formula, space group, system, theory, remark, result
Ba5Sb4, P21/c, "Pb substituting for Sb (7-fold site), 1 in 16", HSE06, -, calculated largest E_g near the Fermi energy 0.605 eV; calculated E_LUMO − E_HOMO 0.605 eV; total magnetic moment per cell 1 Bohr magnetons
LaYSc₂O₆ (lanthanum yttrium scandium oxide), Pmn2₁, -, MACE-MPA-0 (machine-learned potential), -, bulk modulus K 155 GPa
PdTl2F6, Fm-3m, -, r2SCAN0, -, calculated largest E_g near the Fermi energy 3.991 eV; calculated E_LUMO − E_HOMO 3.991 eV
YHf4Ru5, P4/mmm, -, r2SCAN, -, cell length a 3.254 Å; cell length c 16.41 Å; ρ_calc 12.50 g/cm3; mean nearest-neighbour (NN) spacing 2.788 Å; shortest nearest-neighbor distance 2.740 Å
W₂SeTe₃, Cm, -, optB88-vdW, doubtful: it includes the strain energy of another functional's geometry, formation enthalpy -0.04 eV per atom
Zr3GaN, Cmcm, "(110) surface, 12.9 Å film", vdW-DF3-opt2, -, calculated VBM–CBM gap 0.00 eV
MoVSeTe₃, C2/m, "2D form, 4 ML", HSE06, -, electronic density of states near the Fermi level (within about 0.2 eV) 0.395 states/eV per atom
Ti₅ZnSb₂ (titanium zinc antimonide), I4/mcm, -, PET-OMAD-S (machine-learned potential), -, c44 41.71 GPa; Poisson's ratio (Voigt–Reuss–Hill average) 0.291; v_L (polycrystal) 5.406 km s⁻¹; polycrystalline transverse sound velocity 2.935 km s⁻¹; θ_D from the mean sound velocity 378.4 K
LaBrI₂, Cmcm, "2D form, 2 ML", rVV10, -, electron affinity (EA) 4.06 eV
Ti₂W₂CN, I4̄m2, -, r2SCAN, -, formation enthalpy -0.63 eV per atom
Au8ZnAl2, P-1, -, r2SCAN+SOC, doubtful: it includes the strain energy of another functional's geometry, formation enthalpy -0.24 eV per atom
Y₂SiSe(112̄0) surface, R3̄m, film 12.1 angstroms in thickness, r2SCAN, -, calculated VBM–CBM gap 0.00 eV